First-principles data

At the GW (G₀W₀@r2SCAN) level, CuLaSrS3 (Cmcm) shows an optical transition energy (median) of 6.572 eV.

According to PBEsol+DMFT, Ru3CoV4 (Im-3m) has a calculated band gap of 0.0 eV.

According to LDA, AlGaAgNaO4 (I-4) has a volume of 12 Å³ per atom.

According to MVS, a sheet of rhombohedral CrI3 (1 layer) has a maximum spin magnetic moment on a single atom of 3.329 μ_B.